Computed values

At the DFT-r2SCAN level, YFe8Co4 [I4/mmm] shows a ρ of 7.63 g cm⁻³, a formation energy with respect to competing phases of 57 meV atom⁻¹, an atomization energy per atom of 4.74 eV atom⁻¹ and a D(EF) of 0.59 per eV per atom.

According to r2SCAN+U, V2O3F [Pc] has a ρ of 4.55 g cm⁻³ and a formation energy with respect to competing phases of 27 meV atom⁻¹. In experiments on V2O3F (rutile, P42/mnm), the density is 4.57 g/cm³ (X-ray density, X-ray cell).

At the DFT-PBE level, TiCo3B2 [P6/mmm] (spin-unpolarized) shows a ρ of 6.96 g cm⁻³, an atomization energy per atom of 5.94 eV atom⁻¹ and a D(EF) of 0.67 per eV per atom.

At the DFT-r2SCAN level, Lu3GeB [Pm-3m] shows a ρ of 9.25 g cm⁻³, an atomization energy per atom of 5.07 eV atom⁻¹ and a D(EF) of 0.22 per eV per atom.

According to DFT-r2SCAN, YbNi4B [P6/mmm] has a ρ of 9.65 g cm⁻³, a formation energy with respect to competing phases of -29 meV atom⁻¹, an atomization energy per atom of 4.86 eV atom⁻¹ and a D(EF) of 1.05 per eV per atom.

At the DFT-PBE level, YCuSi [P-62m] shows a ρ of 5.51 g cm⁻³, an atomization energy per atom of 4.71 eV atom⁻¹ and a D(EF) of 0.16 per eV per atom.

According to DFT-r2SCAN, Ba2Bi2O7 [Imma] has a ρ of 7.39 g cm⁻³ and an atomization energy per atom of 4.42 eV atom⁻¹.

According to DFT-r2SCAN, TiRuAs [P-62m] has a ρ of 8.31 g cm⁻³, an atomization energy per atom of 5.39 eV atom⁻¹ and a D(EF) of 0.95 per eV per atom.